DFT results

FePtNi [No. 156], (0001) in-plane biaxial strain of -1.5% | WC | total magnetic moment per atom 1.23 μB per atom